Calculated properties

1. Ba2ZnBi2 (Ibam), (010) surface, ending in Ba over Bi, from the bulk band edges: hybrid DFT (HSE06) conduction band minimum below the vacuum level 2.47 eV
2. hafnium zirconate (HfZrO4) (Pc, no. 7), V_Hf-Si_Hf complex, chemically ordered alloy: hybrid DFT (HSE06) (remark: the host may rearrange around Si_Hf–v_Hf(-1); the host may rearrange around v_Hf(-1); v_Hf can rearrange into a lower defect) pair binding energy (Si_Hf^0 + V_Hf^- → (Si_Hf-V_Hf)^-, positive if bound) 1.06 eV
3. SnV3O9 (Cc, no. 9): r2SCAN+U nearest-neighbour bond length d(V–O) 1.68 Å, nearest-neighbour bond length d(Sn–O) 2.03 Å
4. Ag2HgGeS4 (I-42m, no. 121), Cr_Ge: r2SCAN with HSE06 band edges FWHM at 300 K of the luminescence from electron capture by a centre of charge +1 0.25 eV